DFT results

strontium gold oxide (SrAuO₂) [C2/m] was studied in PBE0 (remark: without LO-TO splitting), where its highest optical phonon frequency at Γ equals 627 cm⁻¹.

bismuth copper platinum sulfide (BiCuPtS₃) [P2₁2₁2₁] was studied in r2SCAN+rVV10, where its net magnetization equals 0.00 μ_B/atom.

Within DD-r2SCANH with spin-orbit coupling, sulvanite-type VCu₃Se₄ is found to have an excess of the smallest direct bandgap over the fundamental bandgap at the DD-r2SCANH level of 0.36 eV.

Within r2SCAN, Ca2InRuO6 [C2/m] (remark: without LO-TO splitting) is found to have a highest optical phonon frequency at Γ of 755 cm⁻¹.